Simulation summary

Compound  Symmetry  System  Method  Remark  Result
Na8SeS3  Pm-3m  -  WC  doubtful: it includes the strain energy of another functional's geometry  formation energy referenced to the Fm-3m phases of Na2S and Na2Se 3.171 meV atom⁻¹
InAlN2  R3m  -  r2SCAN  -  a-axis length 3.302 angstrom; lattice parameter c 16.43 angstrom
CuBiOTe  P4/nmm  -  PBE  -  volume 20.1 Å³ per atom
Hg2AsI  R3m  (11-20) surface, 6.7 Å film  LDA  -  ionisation energy 5.65 eV
Li6CuAl  P-6m2  Ag substituting for Li (site 1 of 2), 5.56% Ag  vdW-DF-C09  -  mean density of states in a window of roughly ±0.4 eV centred on E_F 0.365 states/eV per atom
ilmenite-type lithium tantalate  R-3  neutral vacancy on the Ta sublattice (V(Ta)), supercell of 40 atoms  PBEsol  doubtful: the moment doesn't fit the electron count, so bands are partly filled on this k-mesh  total spin magnetic moment of the cell 1.571 μB; maximum atom-resolved spin moment 0.401 μB
(0001)-oriented Nb3Te4 surface  P63/m  7.3-Å-thick slab  MACE-MPA-0 (machine-learned potential)  -  surface formation energy 0.71 J m⁻²
W2Mo5  C2/m  -  EAM (force field)  without LO-TO splitting  maximum zone-center phonon frequency (no LO-TO splitting) 269 cm^-1
Ni6CuAl  P4/mmm  Zn substituting for Cu, 1 in 4  PBEsol  -  mean density of states in a window of roughly ±0.4 eV centred on E_F 1.098 states/eV per atom; spin polarization P close to the Fermi level -33.86 %; total spin magnetic moment of the cell 8.398 μB; maximum atom-resolved spin moment 0.419 μB
In2Ga2AlSb2As3  Cm  -  MACE-MPA-0 (machine-learned potential)  -  polycrystalline shear modulus in the Voigt-Reuss-Hill approximation 24.68 GPa; Hill-averaged Young's modulus 63.84 GPa; highest Γ-point phonon frequency of the simulation cell 317.4 cm^-1; formation energy referenced to the Cm phases of In2Ga2AlSb5 and In2Ga2AlAs5 5.591 meV atom⁻¹; ν (Hill average) 0.293; empirical Vickers hardness estimate 3.727 GPa
Ti3CN2  P-3m1  N-site P (P(N)), with 12.5% phosphorus  PBE  -  a-axis length 3.074 angstrom; lattice parameter c 7.528 angstrom; mean dopant–neighbour distance over the 6 closest atoms 2.316 angstrom; relative change in volume per atom 4.919 %
(11-20)-oriented Al2CS surface  P3m1  6.9-Å-thick slab  LDA  -  ionisation energy 5.13 eV
(100)-oriented Sr2HfRuO6 surface  I4/m  8.4-Å-thick slab  PW91  -  mean density of states in a window of roughly ±0.2 eV centred on E_F 0.178 states/eV per atom; spin polarization P close to the Fermi level -96.40 %; maximum atom-resolved spin moment 1.294 μB
HfTiC2  P4/mmm  (110) surface, 6.7 Å film  r2SCAN  -  mean density of states in a window of roughly ±0.2 eV centred on E_F 0.194 states/eV per atom
(11-20)-oriented HfZrN2 surface  P-6m2  4.7-Å-thick slab  PBEsol  -  surface formation energy 2.82 J m⁻²
Ga3AlO6  R3  neutral vacancy on the Al sublattice (V(Al)), 40-atom supercell, referenced to the pure elements  PBE+D3(BJ)  doubtful: it includes the strain energy of another functional's geometry  energy of formation 12.31 eV